MACE-MPA-0 (machine-learned potential) run on NbPd₂Zr₃ (space group P4/mmm, No. 123) finished: elastic constant C44 = 31.74 GPa, VRH Poisson's ratio = 0.405, vL (polycrystal) = 4.323 km s⁻¹, polycrystalline transverse sound velocity = 1.728 km s⁻¹, Debye temperature from elastic constants = 216.5 K
MACE-MPA-0 (machine-learned potential) run on Ag₃Cd₂Sr (space group P6/mmm, No. 191) finished: elastic constant C44 = 22.05 GPa, VRH Poisson's ratio = 0.296, vL (polycrystal) = 3.234 km s⁻¹, polycrystalline transverse sound velocity = 1.741 km s⁻¹, Debye temperature from elastic constants = 201.0 K
GFN1-xTB (tight binding) run on Si₅Sn (space group P3m1, No. 156) finished: elastic constant C44 = 30.09 GPa, VRH Poisson's ratio = 0.301, theoretical Vickers hardness (Hv, empirical model) = 5.286 GPa, vL (polycrystal) = 6.331 km s⁻¹, polycrystalline transverse sound velocity = 3.378 km s⁻¹, Debye temperature from elastic constants = 392.9 K
MACE-MPA-0 (machine-learned potential) run on AlNiSc₂ (space group P4/mmm, No. 123) finished: elastic constant C44 = 53.05 GPa, VRH Poisson's ratio = 0.297, vL (polycrystal) = 5.468 km s⁻¹, polycrystalline transverse sound velocity = 2.940 km s⁻¹, Debye temperature from elastic constants = 375.2 K
MACE-MPA-0 (machine-learned potential) run on CaO₆Sc₂Zr (space group R3̄, No. 148) finished: elastic constant C44 = 52.27 GPa, VRH Poisson's ratio = 0.277, vL (polycrystal) = 7.520 km s⁻¹, polycrystalline transverse sound velocity = 4.178 km s⁻¹, Debye temperature from elastic constants = 576.6 K
PET-MAD-S 1.6 (machine-learned potential) run on ordered Sc₀.₂Al₀.₈N (space group I4/m, No. 87) finished: elastic constant C44 = 244.3 GPa, VRH Poisson's ratio = 0.176, vL (polycrystal) = 10.99 km s⁻¹, polycrystalline transverse sound velocity = 6.892 km s⁻¹, Debye temperature from elastic constants = 1091 K
MACE-MPA-0 (machine-learned potential) run on AsNaTe₂Zr₂ (space group R3̄m, No. 166) finished: elastic constant C44 = 25.48 GPa, VRH Poisson's ratio = 0.272, vL (polycrystal) = 3.689 km s⁻¹, polycrystalline transverse sound velocity = 2.063 km s⁻¹, Debye temperature from elastic constants = 232.4 K
SevenNet-0 (machine-learned potential) run on BrCd₂ClCs₂F₄ (space group I4mm, No. 107) finished: elastic constant C44 = 7.99 GPa, VRH Poisson's ratio = 0.323, vL (polycrystal) = 3.033 km s⁻¹, polycrystalline transverse sound velocity = 1.550 km s⁻¹, Debye temperature from elastic constants = 171.5 K
SevenNet-l3i5 (machine-learned potential) run on Ir₃MgTi₂ (space group P4/mmm, No. 123) finished: elastic constant C44 = 81.87 GPa, VRH Poisson's ratio = 0.352, vL (polycrystal) = 4.620 km s⁻¹, polycrystalline transverse sound velocity = 2.205 km s⁻¹, Debye temperature from elastic constants = 296.7 K
PET-OMat-S (machine-learned potential) run on La₂Ru₄Si₃Zn (space group P4̄m2, No. 115) finished: elastic constant C44 = 43.67 GPa, VRH Poisson's ratio = 0.359, vL (polycrystal) = 5.056 km s⁻¹, polycrystalline transverse sound velocity = 2.373 km s⁻¹, Debye temperature from elastic constants = 303.9 K
DFT-PBEsol run on ordered In₀.₈Al₀.₂N (space group R3m, No. 160) finished: elastic constant C44 = 48.73 GPa, VRH Poisson's ratio = 0.324, theoretical Vickers hardness (Hv, empirical model) = 8.722 GPa, vL (polycrystal) = 5.892 km s⁻¹, polycrystalline transverse sound velocity = 3.007 km s⁻¹, Debye temperature from elastic constants = 411.7 K
PET-OMat-S (machine-learned potential) run on BaO₆PtTe (space group P312, No. 149) finished: elastic constant C44 = 35.24 GPa, VRH Poisson's ratio = 0.315, vL (polycrystal) = 4.729 km s⁻¹, polycrystalline transverse sound velocity = 2.458 km s⁻¹, Debye temperature from elastic constants = 324.9 K
PET-OMAD-S (machine-learned potential) run on Al₄As₄CdTe (space group R3m, No. 160) finished: elastic constant C44 = 20.88 GPa, VRH Poisson's ratio = 0.304, vL (polycrystal) = 4.721 km s⁻¹, polycrystalline transverse sound velocity = 2.503 km s⁻¹, Debye temperature from elastic constants = 285.8 K
DFT (r2SCAN) run on AuMg₂Ni (space group Fm3̄m, No. 225) finished: elastic constant C44 = 69.26 GPa, VRH Poisson's ratio = 0.359
MACE-MPA-0 (machine-learned potential) run on CoGa₂ (space group P4/mmm, No. 123) finished: elastic constant C44 = 53.47 GPa, VRH Poisson's ratio = 0.280, vL (polycrystal) = 5.325 km s⁻¹, polycrystalline transverse sound velocity = 2.943 km s⁻¹, Debye temperature from elastic constants = 397.8 K
MACE-MPA-0 (machine-learned potential) run on AgAlTe₂ (space group R3̄m, No. 166) finished: elastic constant C44 = 6.63 GPa, VRH Poisson's ratio = 0.381, vL (polycrystal) = 3.192 km s⁻¹, polycrystalline transverse sound velocity = 1.402 km s⁻¹, Debye temperature from elastic constants = 160.8 K